Calculated properties

compound; space group; case; functional; result; experimental value
kappa-Fe3AlC; Pm-3m, cubic; -; TPSS; magnetic moment 0.70 μB per atom; -
Hf2ZrCrC4; C2/m, monoclinic; -; PET-OMat-S (machine-learned potential); frequency of the lowest Γ-point optical mode (negative values denote imaginary frequencies) 94.22 1/cm; -
metacinnabar (mercury(II) sulfide); -; on the lattice of CdS; r²SCAN; "Hill shear modulus 11.27 GPa; Hill-averaged Young's modulus 32.09 GPa; elastic stiffness coefficient c11 76.69 GPa; elastic stiffness coefficient c12 65.81 GPa; elastic stiffness coefficient c44 18.29 GPa; Voigt-Reuss-Hill Poisson ratio ν_VRH 0.423"; unstrained HgS (cubic, F-43m): C11 = 81.3 GPa, C12 = 62.2 GPa, C44 = 26.4 GPa
SnO2; P6222; -; AM05; average electron effective mass 0.36 m_e; SnO2 (P42/mnm): electron mass = 0.3 m_e (density-of-states)